First-principles data

GeSi8C (R3m) (biaxial ε∥ = +1%, (10-10) plane) was studied in HSE12s, where its cell volume per atom equals 19 Å^3/atom.